Li₂ZnCdAs₂ (P-4m2) by r2SCANh (remark: doubtful: it includes the strain energy of another functional's geometry) => enthalpy of mixing ΔH_mix from the F-43m end members LiZnAs and LiCdAs 9.460 meV atom⁻¹